Calculated properties

Within optB86b-vdW on r2SCAN geometries, dissolved Zn in MoN (space group Pnma) (rich limits set by the pure elements or spontaneous vacancies, ignoring other compounds) (remark: the same calculation in r2SCAN missed its lab check; the perfect host can distort, which makes this less sure; this route is in doubt) is found to have an equilibrium activation energy of diffusion by Mo vacancies, from its most stable site (Mo-rich) of 3.98 eV and an equilibrium activation energy of diffusion by Mo vacancies, from its most stable site (N-rich) of 2.91 eV.

Dissolved Zr in MoSi2 (space group I4/mmm) (rich limits set by the pure elements or spontaneous vacancies, ignoring other compounds) was studied in optB86b-vdW on r2SCAN geometries (remark: the same calculation in r2SCAN missed its lab check; may not be converged with the cell's size; this route is in doubt), where its equilibrium activation energy of diffusion by Mo vacancies, from its most stable site (Mo-rich) equals 9.27 eV and its equilibrium activation energy of diffusion by Mo vacancies, from its most stable site (Si-rich) equals 7.89 eV.